Computed values

## ordered MgS0.5Te0.5 in No. 160
PBEsol+SOC results
remark: doubtful: it includes the strain energy of another functional's geometry
formation energy per atom: -1.06 eV per atom

## Pt5Al (0 1 0) surface in No. 65, slab thickness = 11.7 Å
HSE results
remark: doubtful
near-Fermi-level density of states (DOS, window half-width ≈ 0.2 eV): 0.495 states/eV per atom

## Ni2As in Fm-3m
r²SCAN results
lattice parameter a: 5.420 angstrom

## perovskite YGaO3 in No. 62
r²SCAN results
calculated E_g^dir: 4.806 eV